At the r2SCAN with HSE06 band edges level, a Sr vacancy in orthorhombic Nb2Bi2SrO9 (Cmc2_1) (remark: further charges may be stable) shows a N_unpaired (q = +3) of 1, a N_unpaired (q = +2) of 0.00 and a N_unpaired (q = -2) of 0.00.
According to DFT (r2SCAN), cubic Eu4LiB3N6 (Im-3m) has a calculated E_gap of 0.00 eV.
According to DFT (r2SCAN), a statistically disordered mixed crystal of La0.375Bi0.625VO4 (I4_1/amd) has an alloy mixing energy E_mix of 3.1 meV/atom, an interaction parameter Ω of 0.079 eV per shared site, a crystal density of 5.62 g cm⁻³ and an excess volume over the linear Vegard interpolation between end members of 0.1 %.
According to hybrid DFT (HSE06), rhombohedral PtS2 (R-3m) has a calculated band gap of the monolayer of 2.70 eV.
At the DFT (r2SCAN) level, the (111) surface of B2 PdHf (half a layer of Hf termination above Pd) shows a surface energy of 1.81 J/m2.
According to r2SCAN with HSE06 band edges, Si vacancy in β-Ca2SiO4 (P21/c) (remark: further charges may be stable) has a N_unpaired (q = +2) of 0.00, a N_unpaired (q = +1) of 1, a N_unpaired (q = 0) of 0.00, a N_unpaired (q = -2) of 0.00, a N_unpaired (q = -3) of 1 and a N_unpaired (q = -4) of 0.00.
At the r2SCAN+rVV10 level, the (110) surface of olivine-type Ca2SiSe4 (Se termination above Se) shows a vertical relaxation of surface selenium (negative towards the centre of the slab) of -0.38 angstrom.
At the hybrid DFT (HSE06) level, a F interstitial in β-ZrBaF6 shows a (0/+) CTL above the VBM of 0.94 eV, a donor ionization energy (0/+) of 7.77 eV, an acceptor ionization energy (−/0) of 2.35 eV and a (−/0) CTL below the CBM of 6.37 eV.